Simulation summary

BaIn2Ir4Sn4 (001) (I-42m, no. 121), 9.6 Å film by HSE (remark: doubtful: the k-mesh, or the interpolation on it, may be too coarse) → work function 4.6 eV
inverse Heusler Mn2CoSb (110), 6.3 Å film by vdW-DF-cx (remark: doubtful) → work function 4.5 eV
Pt5Pd7 (Cm), Ag substituting for Pd (site 4 of 7), 1 in 21 by r²SCAN → ΔE_sub 0.1 eV
MoSi7C8 (I-4m2), Sb substituting for Si (site 1 of 2), 1 in 14 by PBEsol+DMFT → maximum dynamically screened moment of a d shell in the paramagnetic state 1.014 Bohr magnetons, maximum short-time (τ = 0) d-shell moment 1.969 Bohr magnetons
MgScSe2 (P-3m1, no. 164), neutral Sc interstitial, 36-atom cell, from the pure elements by HSE (remark: doubtful: it includes the strain energy of another functional's geometry) → formation energy 3.1 eV
In2SiS2Se (P-1, no. 2), two-dimensional crystal, 2 layers by r2SCAN+rVV10 → E_vac − E_VBM 4.8 eV
α-gadolinium sesquisulfide, As on the S site (site 3 of 3), 1 in 24 by GGA-PBEsol → lattice constant a 7.244 Å, length of lattice vector b 3.910 Å, c-axis length 15.09 Å, average bond length at the dopant site (6 nearest neighbors) 2.911 Å, change in average atomic volume 0.550 %
Y2AgSe (Cmcm, no. 63) by GGA-PBEsol → frequency of the lowest Γ-point optical mode (negative values denote imaginary frequencies) 43.77 cm-1
rhodium metal (Rh), Co substitutional, 1 in 27 by r²SCAN → lattice constant a 3.793 Å, average bond length at the dopant site (12 nearest neighbors) 2.659 Å, change in average atomic volume -0.519 %
RuAl2 (I4/mmm), (101) surface, 14.6 Å film by r²SCAN → ⟨d_NN⟩ 2.548 Å, distance between the top and bottom atomic planes of the slab 13.54 Å, shortest interatomic distance 2.515 Å
copper chromium disulfide (CuCrS2) (R3m, no. 160) by GGA-PBEsol → total magnetic moment per atom 0.8 Bohr magnetons per atom
In6GaP4As3 (Cm), neutral As vacancy (next to 1 Ga and 3 In), 42-atom cell by r²SCAN → average outward displacement of the defect's nearest neighbors -0.241 Å, largest displacement magnitude among host-lattice atoms 0.445 Å